Simulation summary

At the r2SCAN level, a single O vacancy in the near-interface region of an amorphous SiO2/(010)-oriented β-Ga2O3 structure (0.8 Å into the β-Ga2O3 from interface 1, at a site bonded to 2 Ga + 1 Si) (remark: one site in one model; a metastable level in HSE06; the same calculation in HSE06 missed its lab check) shows a transition level above valence band of β-Ga2O3 (+1/0) of 1.92 eV.